First-principles data

formula	symmetry	case	functional	remark	result
BSe	P-3m1	sheet, 1 layer	r2SCAN+D4	-	hole effective mass (harmonic mean over directions) 4.711 m_e
Sb$_{2}$WO$_{6}$	C2/m, no. 12	-	DFT-PBEsol	-	hole effective mass (harmonic mean over directions) 2.563 m_e
Rb$_{2}$AgRhCl$_{6}$	P$\bar{3}$m1, no. 164	-	DFT (LDA)	-	hole effective mass (harmonic mean over directions) 2.203 m_e
InGaSe3	C2/m	-	r2SCAN+D3(BJ)	-	hole effective mass (harmonic mean over directions) 0.866 m_e
NbPo$_{2}$H	R3m, no. 160	-	rev-vdW-DF2	-	hole effective mass (harmonic mean over directions) 0.360 m_e; Hill shear modulus 23.36 GPa; polycrystalline Young's modulus (Hill) 59.20 GPa; elastic constant C$_{11}$ 130.1 GPa; elastic constant C$_{12}$ 45.40 GPa
BaMgBiH	P4/nmm, no. 129	-	r2SCAN+D3(BJ)	-	hole effective mass (harmonic mean over directions) 0.291 m_e
Rb$_{2}$SrSn$_{2}$Se$_{4}$	C2/m, no. 12	-	rev-vdW-DF2	doubtful	hole effective mass (harmonic mean over directions) 0.567 m_e
Mg2AlGa3Ge2N8	Cm	-	DFT-r2SCAN	doubtful	hole effective mass (harmonic mean over directions) 0.743 m_e
In4AlSb5	I-4m2	-	r2SCAN+rVV10	-	hole effective mass (harmonic mean over directions) 0.073 m_e
LaTl$_{5}$Te$_{4}$	C2/m, no. 12	-	DFT-PBEsol	-	hole effective mass (harmonic mean over directions) 0.368 m_e; Hill shear modulus 6.53 GPa; polycrystalline Young's modulus (Hill) 17.99 GPa; Poisson's ratio from the Hill-averaged bulk and shear moduli 0.378; isotropic aggregate V$_{P}$ 2.066 km s⁻¹
NaAgCd2In2S6	Pm	-	DFT-PBEsol	doubtful: the gap is so narrow that the bands may be inverted	hole effective mass (harmonic mean over directions) 0.329 m_e
In$_{2}$Ti$_{2}$O$_{7}$	C2/m, no. 12	-	WC	doubtful	hole effective mass (harmonic mean over directions) 1.387 m_e
In3Al3GaP2As5	Cm	-	r2SCAN+D3(BJ)-ATM	-	hole effective mass (harmonic mean over directions) 0.227 m_e; In$_{3}$Al$_{4}$P$_{2}$As$_{5}$–In$_{3}$Ga$_{4}$P$_{2}$As$_{5}$ mixing energy (Cm endmembers as reference) 1.662 meV/atom
Na$_{3}$Ba$_{3}$SbBi$_{2}$	P$\bar{6}$2m, no. 189	-	DFT-PBEsol	-	hole effective mass (harmonic mean over directions) 0.163 m_e; Hill shear modulus 18.36 GPa; polycrystalline Young's modulus (Hill) 44.86 GPa; elastic constant C$_{11}$ 44.88 GPa; elastic constant C$_{12}$ 13.89 GPa; elastic constant C$_{13}$ 17.75 GPa
InSiS$_{3}$	C2/m, no. 12	ultrathin sheet, 2-layer	r2SCAN+rVV10	-	hole effective mass (harmonic mean over directions) 0.868 m_e
Ca$_{4}$BiTe$_{2}$I	I4/mmm, no. 139	-	r2SCAN+rVV10	-	hole effective mass (harmonic mean over directions) 0.439 m_e
Zr$_{3}$Ti$_{2}$S$_{10}$	C2/m, no. 12	-	r2SCAN+D3(BJ)	-	hole effective mass (harmonic mean over directions) 0.739 m_e; Hill shear modulus 26.76 GPa; polycrystalline Young's modulus (Hill) 65.46 GPa; Poisson's ratio from the Hill-averaged bulk and shear moduli 0.223
CaCr$_{2}$O$_{6}$	C2/m, no. 12	-	DFT-r2SCAN	doubtful	hole effective mass (harmonic mean over directions) 1.480 m_e
HgTeCl	P-1	sheet, 2 layers	r2SCAN+D3(BJ)+SOC	-	hole effective mass (harmonic mean over directions) 0.312 m_e
HfTeSe$_{4}$	C2/m, no. 12	ultrathin sheet, 2-layer	HSE06+D3	-	hole effective mass (harmonic mean over directions) 0.230 m_e
As$_{2}$Se$_{3}$ (arsenic triselenide)	P$\bar{3}$m1, no. 164	-	PBEsol+D3(BJ)	-	hole effective mass (harmonic mean over directions) 0.419 m_e
Cs$_{2}$KRbTeSe$_{5}$	Cm, no. 8	-	DFT-r2SCAN	-	hole effective mass (harmonic mean over directions) 2.005 m_e; Cs$_{2}$KRbTe$_{6}$–Cs$_{2}$KRbSe$_{6}$ mixing energy (Cm endmembers as reference) -26.29 meV/atom
Hf$_{2}$SnS$_{4}$Se$_{2}$	Cm, no. 8	ultrathin sheet, 2-layer	rev-vdW-DF2	-	hole effective mass (harmonic mean over directions) 0.354 m_e
Cs$_{2}$KMoCl$_{6}$	Fm$\bar{3}$m, no. 225	-	DFT-r2SCAN	-	hole effective mass (harmonic mean over directions) 3.424 m_e; maximum spin magnetic moment on a single atom 2.495 μ_B